Simulation summary

According to RPBE//rev-vdW-DF2, the reaction CH3OH* + F* → CH3O* + HF* on Mo(110) precovered with 10.7 F per nm² (1.12 nm² cell) (remark: the layer rearranges into a lower form than its reference; the layer rearranges into a higher form than its reference, and a lower one may exist; the layer has a lower arrangement that the search missed; the top lies below the separated reactants or products) has an activation energy relative to the separately adsorbed reactants of -0.02 eV. According to optB88-vdW//rev-vdW-DF2, the step in which adsorbed CCHCHC(CH)CHC and adsorbed O react to give adsorbed CCHCHC(C)CHC and adsorbed OH on Ru(0001) (remark: the same calculation in rev-vdW-DF2 missed its lab check) has an activation energy relative to the separately adsorbed reactants of 1.60 eV.